[r2SCAN+SOC] MgTaPt₂ (space group P4/mmm), (110) surface plane, 10.1 Å film: work function = 4.52 eV
[HISS] PdNi₂Al₃ (space group P4/mmm), (101) surface plane, 13.8 Å film (remark: doubtful: it includes the strain energy of another functional's geometry): surface energy = 2.21 J/m²
[BEEF-vdW] Si₈Ge₃Sn₅ (space group P1), B_Si (site 5 of 8), 1 in 16 (remark: doubtful: it includes the strain energy of another functional's geometry): substitution energy = 0.79 eV
[HSE06] BeZn₃Te₄ (space group I4̄2m), (100) surface plane, 6.0 Å film: surface energy = 0.82 J/m²